Calculated properties

Task: estimate the r²SCAN result for an In atom (bonded to 5 O; 3.72 Å from the defect) at an O vacancy holding one H (charge -1; as H on metal; the missing O was bonded to 1 Ga and 3 Zn; nearest metals Zn at 1.8 Å, Zn at 1.9 Å, Zn at 2.0 Å, Ga at 3.0 Å and In at 3.3 Å) in InGaZnO4 in the amorphous phase (remark: not checked against measurements; a learned potential made the glass; it may ionize in a larger cell; metals trap two of the electrons, and in HSE06 such forms are almost never as stable as charge +1; without the cell's charged background, about 0.2 eV higher per unit of positive charge; with the core hole its sign may differ).
Answer: initial-state In 1s binding-energy shift (relative to its element's mean in the defect-free film) 0.29 eV and initial-state In 1s binding-energy shift (relative to the same atom without the defect) -0.02 eV

Q: What does r²SCAN give for an In atom (bonded to 5 O; to 6 O without the defect; 2.55 Å from the defect) at an O vacancy (charge 0; the missing O was bonded to 4 In; nearest metals In at 1.7 Å, In at 2.1 Å, In at 2.5 Å, In at 2.6 Å and Ga at 3.8 Å) in amorphous In-Ga-O with In:Ga = 1:1 (remark: not checked against measurements; a learned potential made the glass; includes a lasting rearrangement of the glass; with the core hole its sign may differ)?
A: The initial-state In 1s binding-energy shift (relative to its element's mean in the defect-free film) is -0.29 eV and the initial-state In 1s binding-energy shift (relative to the same atom without the defect) is 0.03 eV.

Q: What does r²SCAN give for an In atom (bonded to 6 O; 2.74 Å from the defect) at an O vacancy holding two H (charge +2; as one H on metal and a hydroxyl; the missing O was bonded to 2 In, 1 Ga and 1 Zn; nearest metals In at 2.0 Å, In at 2.2 Å, Ga at 2.2 Å, Zn at 2.9 Å and Ga at 3.4 Å) in amorphous In-Ga-Zn oxide (In:Ga:Zn = 3:1:2) (remark: not checked against measurements; a learned potential made the glass; without the cell's charged background, about 0.2 eV higher per unit of positive charge; with the core hole its sign may differ)?
A: The initial-state In 1s binding-energy shift (relative to its element's mean in the defect-free film) is -0.07 eV and the initial-state In 1s binding-energy shift (relative to the same atom without the defect) is 0.37 eV.

Task: estimate the r²SCAN result for an In atom (bonded to 5 O; 3.18 Å from the defect) at interstitial H (charge -1; as H on metal; nearest metals Zn at 1.7 Å, Zn at 1.8 Å, In at 2.4 Å, In at 3.2 Å and Ga at 3.2 Å) in non-crystalline In–Ga–Zn oxide with [In]:[Ga]:[Zn] = 4:2:3 (remark: not checked against measurements; a learned potential made the glass; usually not the lowest form at this charge; includes a lasting rearrangement of the glass; without the cell's charged background, about 0.2 eV higher per unit of positive charge; with the core hole its sign may differ).
Answer: initial-state In 1s binding-energy shift (relative to its element's mean in the defect-free film) -0.03 eV and initial-state In 1s binding-energy shift (relative to the same atom without the defect) -0.22 eV